Computed values

When the reaction Mn(EtCp)2 → Mn(EtCp)* + EtCp* (Mn(EtCp)2 = bis(ethylcyclopentadienyl)manganese) on bare TiN(100) (1.16 nm² cell, gas at 10 Pa) is calculated with transition-state theory on rev-vdW-DF2//r2SCAN+rVV10 (remark: this method missed its lab check on sticking probabilities; a higher saddle may lie on the way; a lower path may exist; a structure isn't fully relaxed; crowded by its periodic images; the adsorbed molecule has a nearly broken bond; the gas's spin state is unsure), the lg(rf / s⁻¹) per site, reverse reaction excluded, T = 250 °C is 4.2.